Simulation summary

ωB97M-V/SMD//B3LYP-D4 gives the first transition state encountered when HF and H3O⁺ jointly cleave the Si-N bond of Si(NH2)3-NHBH2 (a cluster representing SiBN) in aqueous solution (3 further explicit waters, etchant at 1 mol/L, its parts already together, associative path; at this point: Si-O forms) a Wiberg bond index of the Si–N bond to the leaving group of 0.79, an intrinsic atomic orbital partial charge on the central silicon atom of 1.81 e, an IAO-derived partial atomic charge on the N being displaced of -0.97 e and a forming-bond Si–O Wiberg index of 0.06.

r2SCAN (VASP) gives Cu on Sc's site at the antiphase boundary on (111) in cubic Al3Sc (scandium trialuminide) in Pm-3m (fault vector 1/2[1-10]) a copper Bader net charge at the nearest site to the fault plane of -0.8 e, a d_min(Cu–Al) at the site closest to the fault plane of 2.648 Å, a Cu off-site displacement (site nearest the fault plane) of 0.36 Å, a Bader charge of Cu far from the fault of -1.0 e, a shortest Cu–Al bond length far from the fault of 2.545 Å and a Cu off-site displacement (far from the fault plane) of 0.49 Å.